Q: What does r2SCAN+rVV10 give for a cubic-derived (Fm-3m) HfO2 (111) film with 5 layers of metal ions and vacuum on both sides (with 2 H2O taken up on each face per 44 Å² cell) (remark: not checked against measurements; the film left that phase as it relaxed, and what it became depends on the search; sensitive to the arrangement of H)?
A: The effective coordination number CN_eff for cation plane 1, starting from the termination with the higher vacuum level is 6.3, the effective coordination number CN_eff for cation plane 2, starting from the termination with the higher vacuum level is 6.4, the effective coordination number CN_eff for cation plane 3, starting from the termination with the higher vacuum level is 6.4, the effective coordination number CN_eff for cation plane 4, starting from the termination with the higher vacuum level is 6.2 and the effective coordination number CN_eff for cation plane 5, starting from the termination with the higher vacuum level is 6.0.

Q: What does r2SCAN+rVV10 give for free-standing GeO2 in the rutile structure (P42/mnm, (101) slab, thickness = 6 cation layers) (in-plane lattice relaxed, with areas as cut, bare) (remark: not checked against measurements)?
A: The effective CN in cation plane 1, numbered from the surface inward and averaged over both faces is 4.6, the effective CN in cation plane 2, numbered from the surface inward and averaged over both faces is 6.0 and the effective CN in cation plane 3, numbered from the surface inward and averaged over both faces is 6.0.